Computed values

At the r2SCAN+rVV10//rev-vdW-DF2 level, *CH₃CH(CH₃)OH → *CH₃CH(CH₂)OH + *H over Ru(0001) (remark: the same calculation in rev-vdW-DF2 missed its lab check) shows an energy barrier for the surface reaction from the adsorbed initial state of 0.57 eV and a TS energy vs. gas-phase reactant of -0.54 eV.

According to rev-vdW-DF2, the reaction MoCl5* → MoCl4* + Cl* on Mo(110) precovered with 5.3 Cl per nm² (1.12 nm² cell) (remark: this method missed its lab check on clean surfaces' barriers; the layer rearranges into a higher form than its reference, and a lower one may exist; it may split as it lands; the barrier may be too low, as DFT didn't follow the whole path) has an energy barrier for the surface reaction from the adsorbed initial state of 0.25 eV and a reverse activation barrier from the separately adsorbed products of 1.26 eV.